{"formula": "Ge", "case": "platinum at an interstitial site (Pt(i)), neutral charge state", "xc": "PBEsol", "remark": "from a small supercell, whose images affect the defect strongly", "distance from Pt to Ge (the 6 nearest Ge) [Å]": 2.51}